Computed values

methylated amorphous SiO2 as a model for SiOCH, with 2.8 Si–CH3 nm⁻² and 1.4 OH nm⁻², reaction O-H* + CoCp(CO)2 → O-Co(CO)2* + CpH (CoCp(CO)2 = dicarbonyl(cyclopentadienyl)cobalt), 1.45 nm² cell, gas at 10 Pa
functional: transition-state theory on rev-vdW-DF2//r2SCAN+rVV10
remark: this method missed its lab check on sticking probabilities; one patch of a glass that a learned potential made; the slab may have a lower form
Arrhenius activation energy of the reaction from the adsorbed state at 250 °C: 1.61 eV
log10 k_fwd (k_fwd in s⁻¹, adsorbed reactant) at 250 °C: -2.9
log10 of the reverse rate constant in s⁻¹ at 250 °C: 10.5
log10 of the reactive sticking coefficient at 250 °C: -15.6

amorphous InGaZnO4 generated with a cooling rate of 3 K/ps, 11 O atoms (those within 4 Å of the defect) at interstitial H (charge -1; as H on metal; nearest metals Zn at 1.5 Å, Ga at 2.5 Å, Ga at 2.7 Å, In at 2.9 Å and Ga at 3.0 Å)
functional: DFT-r2SCAN
remark: not checked against measurements; a learned potential made the glass; usually not the lowest form at this charge; includes a lasting rearrangement of the glass; without the cell's charged background, about 0.2 eV higher per unit of positive charge
average initial-state O 1s core-level binding energy shift relative to the same atoms in the defect-free structure: 0.05 eV

gas-phase reaction NbCl4(SMe) → NbCl4 + SMe
functional: a collision-limit estimate on ωB97M(2)//PBE0-D3(BJ)
remark: not checked against measurements
log10 of an upper bound on the high-pressure rate constant in s⁻¹ at 200 °C: -4.1
log10 of an upper bound on the high-pressure rate constant in s⁻¹ at 300 °C: -0.1
log10 of an upper bound on the high-pressure rate constant in s⁻¹ at 400 °C: 2.6

monoclinic hafnium(IV) oxide in P2_1/c, monoclinic, point defect As_O, charge +2, spin 1/2, on the O site with 3 Hf at a mean 2.08 Å, about C1 symmetry, nucleus: As with 1 O at 1.91 Å and 3 Hf at 2.56 to 2.83 Å, part of the defect and with the most spin
functional: r2SCAN on HSE06 geometries
remark: this charge is never the stable one
⁷⁵As nuclear quadrupole coupling constant: -365 MHz
spin-up minus spin-down electron count in the atom's Voronoi cell: 0.501 electrons

CHOH adsorbed on Mo(110) precovered with 1.7 PhEt per nm², 1.75 nm² cell, PhEt: ethylbenzene
functional: optB88-vdW//rev-vdW-DF2
remark: the same calculation in rev-vdW-DF2 missed its lab check on clean surfaces; an adsorbed state may be short-lived; the search may have missed a lower arrangement of the layer; the clean surface's cell may differ in width
change in adsorption energy relative to the clean surface (positive = weaker binding): 0.09 eV

hcp Ru(10-10) with 7.6 H atoms per nm², deposited at random and annealed, mean of 2 samples, cut with its top layer 0.78 Å above the next, 92 Å² surface cell
functional: r2SCAN + Boltzmann transport
remark: this method missed its lab check; the samples are probably one ordered structure
1 - p (0 for a specular surface): 0.607
resistivity increase due to surface scattering times film thickness, per surface, for thick films, averaged over the direction of current flow: 4.10 μΩ cm nm
surface-scattering contribution to the resistivity–thickness product per surface, thick-film limit, current along [1-210]: 4.93 μΩ cm nm
surface-scattering contribution to the resistivity–thickness product per surface, thick-film limit, current along [0001]: 3.26 μΩ cm nm

clean p(2×2)-reconstructed Si(100) surface with asymmetric dimers, band of the rock of CH3 bonded to Si (the highest in wavenumber of 3 such; 3 modes per cell) at the reacting site after the step SiMe3(NMe2) → SiMe3* + NMe2*, 1.2 nm² cell
functional: r2SCAN+rVV10
remark: the product may have lower forms
harmonic vibrational frequency (intensity-weighted average): 843 cm⁻¹
ν̃_harm with H replaced by ²H: 706 cm⁻¹

4H-carborundum, point defect Ca_Si, on the quasi-cubic site of Si, net spin 1 μB at charge -1 and 0 μB at charge -2
functional: DFT-r2SCAN
mass-weighted structural difference ΔQ = (Σ mi ΔR_i²)^½ between charge states -1 and -2: 1.07 amu^½ Å
maximum displacement of any atom between the q = -1 and q = -2 geometries: 0.10 angstrom